First-principles data

At the LAK on r2SCAN geometries level, an In atom (bonded to 4 O and 1 H; to 6 O without the defect; 1.91 Å from the defect) at an O vacancy holding one H (charge -1; as H on metal; the missing O was bonded to 1 In and 3 Zn; nearest metals Zn at 1.7 Å, In at 2.0 Å, Zn at 2.3 Å, Zn at 3.1 Å and Zn at 3.2 Å) in low-density a-InGaZnO4 (ρ = 4.75 g/cm³) (remark: such values missed their lab check, which had only other elements; a learned potential made the glass; it may ionize in a larger cell; metals trap two of the electrons, and in HSE06 such forms are almost never as stable as charge +1) shows a ¹¹⁵In C_Q of -158 MHz.